Computed values

hexagonal Sr₃Mg₁₆ in P6₃/mmc, #194, (0001) surface plane by the study of a molecule's splitting in DFT (r²SCAN, on a path from the gas that only a learned potential relaxed) (remark: on the Sr3Mg4 side of (0001)) => barrier to splitting gaseous H2 in r2SCAN 0 eV
monoclinic Sc₆As₂S in C2/m, #12, (310) surface plane by DFT (r2SCAN) (remark: on (310), with the saddle 0.01 eV below the gas) => barrier to splitting gaseous H2 in r2SCAN 0 eV
Cu2HgSnTe3S in Cm, (010) surface by DFT (r2SCAN) (remark: on the CuTe2 side of (010), next to Cu and Te) => barrier to splitting gaseous H2 in r2SCAN 0.97 eV, transition-state energy for splitting H2 in r2SCAN 0.97 eV, energy of H2's fragments side by side in r2SCAN 0.66 eV
Mg2CdTeSe2 in Cmc21, (010) surface by DFT (r2SCAN) (remark: on (010), next to Cd and Te) => barrier to splitting gaseous H2 in r2SCAN 1.304 eV, barrier to splitting adsorbed H2 in r2SCAN 1.41 eV, transition-state energy for splitting H2 in r2SCAN 1.30 eV, energy of H2's fragments side by side in r2SCAN 1.05 eV
Sc2GaAs in Cmcm, (100) surface by the study of a molecule's splitting in DFT (r²SCAN, on a path from the gas that only a learned potential relaxed) (remark: on (100)) => barrier to splitting gaseous H2 in r2SCAN 0 eV
tetragonal Mg₄Ag₅In in P4/mmm, #123, (105) surface plane by DFT (r2SCAN) (remark: on (105), nearest to Mg) => barrier to splitting gaseous H2 in r2SCAN 0.83 eV, transition-state energy for splitting H2 in r2SCAN 0.83 eV
cubic Zr₃V₃C in Fd-3m, #227, (111) surface plane by DFT (r2SCAN) (remark: on the Zr side of (111), with the saddle 0.07 eV below the gas) => barrier to splitting gaseous H2 in r2SCAN 0 eV
tetragonal KMgIn₃ in I-4m2, #119, (103) surface plane by DFT (r2SCAN) (remark: on the In side of (103), next to In and K) => barrier to splitting gaseous H2 in r2SCAN 0.478 eV, transition-state energy for splitting H2 in r2SCAN 0.48 eV, energy of H2's fragments side by side in r2SCAN -0.09 eV
monoclinic AgGeSiP₃ in Cm, #8, (010) surface plane by DFT (r2SCAN) (remark: on (010), nearest to Ge and P) => barrier to splitting gaseous H2 in r2SCAN 0.136 eV, transition-state energy for splitting H2 in r2SCAN 0.14 eV
Sr2Cd3 in Cmcm, (010) surface by DFT (r2SCAN) (remark: on (010), next to Cd and Sr) => barrier to splitting gaseous H2 in r2SCAN 0.172 eV, energy of H2's fragments side by side in r2SCAN -0.79 eV, transition-state energy for splitting H2 in r2SCAN 0.17 eV
MnP-type IrSi in Pnma, (011) surface by DFT (r2SCAN) (remark: on (011), nearest to Ir) => barrier to splitting gaseous H2 in r2SCAN 0.078 eV, transition-state energy for splitting H2 in r2SCAN 0.08 eV
orthorhombic Ca₄Al₂N in Cmmm, #65, (100) surface plane by DFT (r2SCAN) (remark: on (100), next to Ca) => barrier to splitting gaseous H2 in r2SCAN 0.05 eV, barrier to splitting adsorbed H2 in r2SCAN 0.13 eV, transition-state energy for splitting H2 in r2SCAN 0.05 eV